DFT results

Zr6RuIn [R-3], neutral In-site vacancy (V_In), 32-atom cell, μ_i = μ_i(pure element) by HSE06 (remark: doubtful: it includes the strain energy of another functional's geometry) -> formation enthalpy 3.65 eV
Co3Ag2Cu2(11-20) slab [R3m], 3.9 Å thick layer by r2SCAN -> work function Φ 4.30 eV